First-principles data

Hf on In's site near the interface of amorphous HfO2 on amorphous In2O3, 1.2 Å into the amorphous In2O3 from interface 1, at a site bonded to 5 O | TASK (remark: one site in one model; shallow levels aren't counted) | charge state stable throughout the band gap of amorphous In<sub>2</sub>O<sub>3</sub> 1 e